| crystal | space group | theory | result |
|---|---|---|---|
| Al1 Hg1 S2 | No. 14 | r2SCAN meta-GGA | electronic dielectric constant 6.18 |
| NaScSe2 | P3m1 | r2SCAN meta-GGA | electronic dielectric constant 5.69 |
| Cs2HfF6 (caesium hexafluorohafnate) | No. 164 | r2SCAN meta-GGA | electronic dielectric constant 2.29 |
| Cs2 Hf1 O3 | No. 63 | r2SCAN meta-GGA | electronic dielectric constant 2.89 |
| NaAlBr4 (sodium aluminum bromide) | No. 63 | r2SCAN meta-GGA | electronic dielectric constant 2.73 |
| F1 Li1 Mo1 O3 | No. 11 | HSE06 hybrid DFT | electronic dielectric constant 3.28; minimum optical phonon frequency at q = 0 -75 cm^-1; maximum zone-center phonon frequency with LO-TO splitting 1074 cm^-1 |
| scheelite strontium tungsten oxide | - | r2SCAN meta-GGA | electronic dielectric constant 3.34; minimum optical phonon frequency at q = 0 75 cm^-1; maximum zone-center phonon frequency with LO-TO splitting 933 cm^-1; mean infrared-active phonon frequency 166 cm^-1 |
| Li4 P2 Sr1 | No. 166 | r2SCAN meta-GGA | electronic dielectric constant 6.67; minimum optical vibrational frequency 119 cm^-1; maximum zone-center phonon frequency with LO-TO splitting 475 cm^-1; vibrational frequency of lithium moving in phase with its own copies 354 cm^-1 |
| Hg1 Nb1 O6 V1 | No. 8 | r2SCAN meta-GGA | electronic dielectric constant 5.32 |
| Li3 S4 V1 | No. 121 | r2SCAN meta-GGA | electronic dielectric constant 4.62; minimum optical phonon frequency at q = 0 90 cm^-1; maximum zone-center phonon frequency with LO-TO splitting 515 cm^-1 |
| RbAlF4 (rubidium tetrafluoroaluminate) | No. 38 | r2SCAN meta-GGA | electronic dielectric constant 1.94; minimum optical phonon frequency at q = 0 88 cm^-1; maximum zone-center phonon frequency with LO-TO splitting 794 cm^-1; mean infrared-active phonon frequency 157 cm^-1 |
| K2SnF6 (dipotassium hexafluorostannate) | No. 164 | r2SCAN meta-GGA | electronic dielectric constant 2.06; minimum optical phonon frequency at q = 0 -23 cm^-1; maximum zone-center phonon frequency with LO-TO splitting 600 cm^-1 |
| C4 N4 Ru1 Sr3 | No. 1 | r2SCAN meta-GGA | electronic dielectric constant 5.17 |
| NaIn2AlTe4 | I222 | r2SCAN meta-GGA | electronic dielectric constant 10.21 |
| In(SH)S | R3m | r2SCAN meta-GGA | electronic dielectric constant 4.95; minimum optical phonon frequency at q = 0 145 cm^-1; maximum zone-center phonon frequency with LO-TO splitting 2400 cm^-1; mean infrared-active phonon frequency 180 cm^-1 |
| LiInTe2 (lithium indium ditelluride) | No. 156 | r2SCAN meta-GGA | electronic dielectric constant 8.60 |
| RbTlSb2Te4 | P2/m | r2SCAN meta-GGA | electronic dielectric constant 17.07 |
| Ag1 As3 K2 Se6 | No. 14 | r2SCAN meta-GGA | electronic dielectric constant 6.62 |
| Au1 K1 Mo1 O4 | No. 15 | r2SCAN meta-GGA | electronic dielectric constant 3.47 |
| C1 Ca2 F2 N2 | No. 164 | HSE06 hybrid DFT | electronic dielectric constant 2.54; minimum optical phonon frequency at q = 0 106 cm^-1; maximum zone-center phonon frequency with LO-TO splitting 2255 cm^-1 |
| H4 O8 Ti3 | No. 5 | r2SCAN meta-GGA | electronic dielectric constant 5.13; minimum optical vibrational frequency 80 cm^-1; maximum zone-center phonon frequency with LO-TO splitting 3583 cm^-1; refractive index for light polarised along the slowest principal axis 2.40; maximum principal value of the titanium Born effective charge tensor 7.39 e |
| Be2 Br3 Cl2 K1 | No. 5 | r2SCAN meta-GGA | electronic dielectric constant 2.87 |
| NaCu3Te2 | C2/m | r2SCAN meta-GGA | electronic dielectric constant 9.28; minimum optical phonon frequency at q = 0 29 cm^-1; maximum zone-center phonon frequency with LO-TO splitting 214 cm^-1 |
| Li2ZnCl4 (lithium zinc chloride) | No. 121 | r2SCAN meta-GGA | electronic dielectric constant 2.54; minimum optical phonon frequency at q = 0 83 cm^-1; maximum zone-center phonon frequency with LO-TO splitting 406 cm^-1; mean infrared-active phonon frequency 182 cm^-1 |
| Ca3WO6 | P21/c | r2SCAN meta-GGA | electronic dielectric constant 4.04; minimum optical phonon frequency at q = 0 77 cm^-1; maximum zone-center phonon frequency with LO-TO splitting 812 cm^-1; mean infrared-active phonon frequency 141 cm^-1 |
| Na1 Nd1 O6 Ti2 | No. 31 | r2SCAN meta-GGA | electronic dielectric constant 5.61; minimum optical vibrational frequency 85 cm^-1; maximum zone-center phonon frequency with LO-TO splitting 819 cm^-1; refractive index for light polarised along the slowest principal axis 2.39; maximum principal value of the titanium Born effective charge tensor 6.86 e |
| K1 Mo1 Nb1 O6 | No. 9 | r2SCAN meta-GGA | electronic dielectric constant 4.20; minimum optical vibrational frequency 56 cm^-1; maximum zone-center phonon frequency with LO-TO splitting 969 cm^-1; refractive index for light polarised along the slowest principal axis 2.11; maximum principal value of the niobium Born effective charge tensor 10.66 e |
| Na4C2N4H2(CN2) | No. 5 | r2SCAN meta-GGA | electronic dielectric constant 2.61; minimum optical vibrational frequency -66 cm^-1; maximum zone-center phonon frequency with LO-TO splitting 3338 cm^-1 |
| BaSbO3 | R-3 | r2SCAN meta-GGA | electronic dielectric constant 5.97; minimum optical phonon frequency at q = 0 17 cm^-1; maximum zone-center phonon frequency with LO-TO splitting 606 cm^-1; mean infrared-active phonon frequency 128 cm^-1 |
| Hg1 I2 O2 Pb2 | No. 12 | r2SCAN meta-GGA | electronic dielectric constant 6.39 |
| Ga1 Ge1 P1 Si1 | No. 160 | HSE06 hybrid DFT | electronic dielectric constant 10.87; minimum optical phonon frequency at q = 0 83 cm^-1; maximum zone-center phonon frequency with LO-TO splitting 489 cm^-1 |
| LuWN3 | Pna21 | r2SCAN meta-GGA | electronic dielectric constant 11.62 |